Calculated properties

crystal & space group & system & functional & remark & result \\
\hline
WCo$_2$ & Fd$\bar{3}$m & fixed TaCo$_2$ cell & PBEsol & - & calculated band gap 0.0 eV \\
ordered HgS$_{0.6}$Se$_{0.2}$Te$_{0.2}$ & R3m & - & HSE06 & - & formation energy -0.2 eV per atom \\
In$_2$GaAuO$_6$ & P$\bar{1}$ & fixed ScIn$_2$AuO$_6$ cell & HSE06 & - & calculated smallest direct gap 3.058 eV \\
NiCoO$_2$ & R$\bar{3}$m & +1.2% (0001) biaxial strain & r2SCAN & - & density of states within about 0.2 eV of the Fermi level 0.204 states/eV per atom; mean Fermi velocity 4.080 10⁵ m/s; energy relative to the unstrained cell 2.984 meV/atom; mean in-plane stress, positive in tension 4.151 GPa \\
magnesium cyanamide (MgCN$_2$) & P6$_3$/mmc & - & HSE06+BSE & - & binding energy of the lowest direct exciton 1.195 eV; refractive index at 589 nm with excitons 1.890 \\
SrO3 & Aea2 & +1.5% shear strain between [100] and [010] & r2SCAN+D4 & - & lowest optical phonon at the zone centre (negative if imaginary) 63.38 cm⁻¹; mean electronic relative permittivity 2.869; long-wavelength refractive index (mean over directions) 1.694 \\
Pb3SnS4 & C2/m & -0.75% biaxial strain in the (001) plane & r2SCAN & - & volume 26 Å³ per atom \\
ordered SrCaSi$_{0.5}$Ge$_{0.5}$O$_4$ & C2 & - & r2SCAN & - & volume 14 Å³ per atom \\
PtPd$_2$Ga & Fmmm & - & HISS & - & volume 15 Å³ per atom \\
Hf3Se2 & I4/mmm & +1.5% uniaxial strain along [110], other dimensions held & HSE06+D3(BJ) & without LO-TO splitting & highest zone-center phonon 218 cm⁻¹ \\
ZrVBr$_6$ & P$\bar{3}$1m & - & r2SCAN+D3(BJ) & - & formation energy -1.7 eV per atom \\
NiCoGe$_4$ & Cmmm & - & r2SCAN & - & volume 17 Å³ per atom \\